DFT results

methylated a-SiO2 representing SiOCH, with surface densities of 2.8 nm⁻² for Si-CH3 and 1.4 nm⁻² for OH, tris(acetylacetonato)ruthenium adsorbed on a full inhibitor layer of bis(dimethylamino)dimethylsilane (bound by SiMe2(NMe2)2 + H* → SiC4H12N* + C2H7N; 0.7 per nm²), 1.45 nm² cell by HSE06-D3(BJ)//r2SCAN+rVV10 (remark: not checked against measurements; crowded by its periodic images; one patch of a glass that a learned potential made; the slab may have a lower form) -> energy of molecular adsorption, with negative values meaning bound -1.17 eV